According to RPBE//rev-vdW-DF2, the reaction Ir(EtCp)(chd)* → Ir(cyclo[CH2CHCHCHCHCH])(EtCp)* + H* on Ir(211) precovered with 7.7 O per nm² (1.82 nm² cell, chd: 1,3-cyclohexadiene) (remark: an adsorbate's ring lies on the surface, and has nearly left its metal; a lower path may have been missed; the reactant is unbound in this method, so this means little) has a reaction barrier measured from the adsorbed reactant of 0.19 eV. According to binary-encounter-Bethe (BEB) theory on Hartree-Fock orbitals with an ωB97M-V threshold, gaseous CoCl2(NH3) (name: amminedichlorocobalt) (remark: not checked against measurements) has a total ionization cross section at an incident electron energy of 10 eV of 0.0208 Å² and a total ionization cross section at an incident electron energy of 12 eV of 0.318 Å². At the r2SCAN on HSE06 geometries level, the nitrogen–gallium complex (N_O–Ga_Hf) in hafnium zirconium oxide (HfZrO4) (space group No. 7) (polar orthorhombic phase, Hf and Zr in alternate (001) planes, charge +3, spin 1/2, on the O site with 1 Hf and 2 Zr at a mean 2.11 Å, about C1 symmetry, nucleus: O with 1 N at 1.30 Å, 1 Zr at 2.20 Å and 1 Hf at 2.42 Å, 1.3 Å from the atom with the most spin) (remark: in a test radical the isotropic part was over 25% off the all-electron value) shows an a_iso(¹⁷O) of -40.1 MHz and an anisotropic ¹⁷O hyperfine coupling constant b (A∥ = a + 2b) of -45.7 MHz. At the transition-state theory on rev-vdW-DF2//r2SCAN+rVV10 level, the etch step (*Ge)SiBr3 + HCl(g) → *GeH + SiBr3Cl(g) (HCl breaking the last Si-Ge back bond) on (111) surface of germanium with every outermost atom terminated by a single hydrogen atom (1.25 nm² surface cell) (remark: r2SCAN+rVV10 missed its lab check on barriers) shows a common logarithm of the rate in s⁻¹ per empty site for crossing the barrier from the gas at 1 Torr and 25 °C of -25.1, a common logarithm of the rate in s⁻¹ per empty site for crossing the barrier from the gas at 1 Torr and 250 °C of -13.1, a common logarithm of the rate in s⁻¹ per empty site for crossing the barrier from the gas at 1 Torr and 600 °C of -6.6, a log₁₀ of the surface reaction rate constant k (s⁻¹) from the adsorbed state at 25 °C of -19.7 and a log₁₀ of the surface reaction rate constant k (s⁻¹) from the adsorbed state at 250 °C of -6.6. At the RPBE//r2SCAN+rVV10 level, the etch step (*O)2SiF2 + F(g) → (*O)SiF3 + *O• (F• breaking the Si-O back bond, from the Si side; once the site has reacted with 1 HF) on am-SiO2 with 4.1 F per nm² of surface (Si site with initial d(Si–F) = 1.56, 1.57 Å and d(Si–O) = 1.60, 1.60 Å, 1.45 nm² supercell) (remark: not checked against measurements; one patch of a glass that a learned potential made; one site of one small amorphous model; the surface is metastable, as it has a lower form) shows an adsorption energy E_ads prior to reaction, with negative values for exothermic adsorption of -0.16 eV and an energy of reaction, separated reactants to product of -0.79 eV. According to r²SCAN, a Zn atom (with a share of the trapped electrons; neighbours O at 1.96 and 2.08 Å; nearest metal Zn at 2.31 Å; 3.88 Å from the defect) at interstitial H (charge -1; as a hydroxyl; nearest metals Ga at 2.5 Å, Zn at 2.5 Å, Zn at 2.5 Å, Zn at 2.6 Å and Ga at 2.7 Å) in amorphous ternary oxide containing gallium and zinc in a mole ratio of 2 to 1 (remark: a learned potential made the glass; metals trap two of the electrons; includes a lasting rearrangement of the glass) has an excess s-electron population in the atomic sphere over that of the same atom in the absence of the defect of 0.17. According to harmonic transition-state theory on rev-vdW-DF2, HCHO(ads) → CH2(ads) + O(ads) on C54-TiSi2(131) (Si/Ti termination, a < b < c) (remark: this method missed its lab check on barriers) has a log10 of the rate constant of the forward reaction in s⁻¹ at 200 °C of 5.4, a log10 of the rate constant of the forward reaction in s⁻¹ at 300 °C of 6.8, a log10 of the rate constant of the forward reaction in s⁻¹ at 400 °C of 7.7, a common logarithm of the rate constant of the back reaction in s⁻¹ per site, at 300 °C and unit coverages of -7.5 and a common logarithm of the reaction probability per molecule striking the surface from the gas at 300 °C of 0.0. At the RPBE//rev-vdW-DF2 level, the reaction Zr(CH3O)(MeCp)2(CH3)* + H* → Zr(CH3O)(MeCp)2* + CH4* on Si-terminated ZrSi2(021) (axes c < a < b) (remark: this method puts whole depositions too far uphill) shows a reaction energy with each species adsorbed separately of -0.14 eV. At the RPBE level, adsorbed AsH3 on bare Pd(111) (not dissociated, surface concentration 0.95E14 cm-2) (remark: at best metastable, as a reacted form is lower in r2SCAN+rVV10) shows a min. d(As–Pd), adsorbate As to surface Pd of 2.63 angstrom. According to r²SCAN, the [1-210] symmetric tilt grain boundary with boundary plane (20-25) in hcp Hf (remark: this method missed its lab check; a lower structure may exist) has a GBE of 0.725 J/m2 and an excess volume per area, ΔV/A of 0.12 angstrom. At the HISS level, indium-site magnesium (Mg_In) in bixbyite In2O3 (space group No. 206) (In site, CN = 6 (O), d_avg = 2.19 Å, M = 1 μB (q = 0), 0 μB (q = -1), metastable at q = -1) (remark: the same atoms are lower as another defect; such values missed their lab check) shows a vertical transition energy for radiative electron capture, initial charge state 0 of 0.72 eV and an E_opt (vertical), electron photoionization to the conduction band from charge -1 of 3.43 eV. At the HISS level, low-density a-InGaZnO4 (5.53 g/cm³) with interstitial O (at a site where it rests at charge 0 as a peroxide ion, with O bonded to Zn at 2.06 Å, Ga at 2.28 Å, In at 2.38 Å, and O bonded to Zn at 2.01 Å, In at 2.19 Å) (remark: a learned potential made the glass; not checked against measurements, and a related check on crystals missed; a single hole may be bound too weakly; one site in one model) shows an effective electron correlation energy (U) of 0.36 eV. At the rev-vdW-DF2 level, the reaction Ta((CH3)3CN)(HN(CH3)2)(N(CH3)2)(NH)* → Ta((CH3)3CN)(N(CH3)2)(NH)* + HN(CH3)2* on N-terminated ε-TaN(10-11) (remark: this method missed its lab check; only an estimate, as no saddle converged) shows a reaction barrier measured from the adsorbed reactant of 0.64 eV. At the r2SCAN+rVV10 level, the etch step *ZrF4 + *O + HF(g) + HF(g) → *ZrF4-F + *O-H + HF(g) (HF splitting its H-F bond over ZrF4 and O, with a second HF as the proton's relay) on fluorinated monoclinic ZrO2(-111), with 18.0 F per nm² (before the step the site Zr has bonds of 1.97, 1.99 and 2.24 (to O) and 2.02, 2.07, 2.16 and 2.36 Å (to F), 1.33 nm² slab cell) (remark: not checked against measurements; a better way to the gas may need less; the surface is metastable, as it has a lower form) shows an energy required to desorb the volatile reaction product of 0.56 eV. According to r²SCAN, an In atom (bonded to 6 O; 2.80 Å from the defect) at interstitial H (charge +1; as a hydroxyl; nearest metals In at 2.7 Å, Zn at 2.7 Å, Zn at 2.8 Å, In at 2.8 Å and In at 2.9 Å) in amorphous mixed oxide of indium, gallium and zinc in the atomic proportions 4:1:1 (remark: such values missed their lab check, which had only other elements; a learned potential made the glass) has a ¹¹⁵In C_Q of 170 MHz and a quadrupolar asymmetry of 0.60. According to harmonic transition-state theory on rev-vdW-DF2, Ru(CH3CH(CH2)CH3)Cl(CO)3(ad) → RuCl(CO)3(ad) + CH3CH(CH2)CH3(ad) on RuAl(110) (Al/Ru termination) (remark: this method missed its lab check on barriers; a ligand is bound by another atom than usual; only an estimate, as no saddle converged) has a log10 of the rate constant of the forward reaction in s⁻¹ at 200 °C of -5.5, a log10 of the rate constant of the forward reaction in s⁻¹ at 300 °C of -2.2 and a log10 of the rate constant of the forward reaction in s⁻¹ at 400 °C of 0.0.